GGA-PBEsol run on Sr2TiRuO6 (space group I4/m, #87) (remark: doubtful: the run may have ended in a false, metastable or unconverged electronic or spin state) finished: distance from strontium to the closest atom in its first coordination shell = 2.704 angstrom, longest Sr–X distance (X = first-shell neighbor) = 2.801 angstrom